Formula & Symmetry & Theory & Remark & Result \\
\hline
Pb$_{4}$As$_{2}$O & I4mm & GAM & - & V/N 29.2 Å³ per atom \\
AuCu3-type Pd$_{3}$Y & - & rev-vdW-DF2 & without LO-TO splitting & highest-frequency Γ mode without LO–TO splitting 189 cm^-1 \\
CoRu$_{3}$MoTi$_{3}$ & P4mm & GGA-PBEsol & - & electronic DOS in a window of about ±0.2 eV centered on the Fermi energy 0.612 states/eV per atom; degree of spin polarisation around E$_{F}$ -4.40 %; maximum site-projected spin moment 1.267 Bohr magnetons \\
MnNi$_{2}$ & P$\bar{3}$m1 & RPA@PBEsol & not the ground state; doubtful: it includes the strain energy of another functional's geometry & ΔE$_{f}$ 0.07 eV atom⁻¹ \\